Simulation summary

[SG4] Zr2TiPd2Ni2As4 [P1]: computed gap between filled and empty levels = 0.000 eV
[HSE06] Ba2CuGe2O7 [P-42_1m]: computed gap between filled and empty levels = 3.644 eV, largest spin moment on one atom = 0.778 μB
[HSE06] Cd2Hg5Te7 [I-4m2], neutral Hg_Te (site 2 of 4), simulation box of 28 atoms: computed gap between filled and empty levels = 0.041 eV
[DD-r²SCANH] KLa2TaO6 [R3], Mo_Ta, 1 out of 4: computed gap between filled and empty levels = 2.767 eV, net spin moment of the cell = 1 μB, largest spin moment on one atom = 0.782 μB
[PBEsol] Sn3Sb4 [P-43m], neutral Sb_Sn, simulation box of 28 atoms: computed gap between filled and empty levels = 0.000 eV
[HSE06+D3(BJ)] AsP [P2_1/m]: computed gap between filled and empty levels = 0.167 eV
[HSE06] ZnV2O6 [Amm2], neutral Zn_V (7-fold site), simulation box of 36 atoms: computed gap between filled and empty levels = 1.105 eV, net spin moment of the cell = 3 μB, largest spin moment on one atom = 1.689 μB
[PBE0-1/3] Cd18SnSe17 [R3m]: computed gap between filled and empty levels = 1.327 eV, largest spin moment on one atom = 0.514 μB